DFT results

monoclinic AgBTe2 in #12 by TM (remark: doubtful: it includes the strain energy of another functional's geometry) → enthalpy of formation 0.13 eV per atom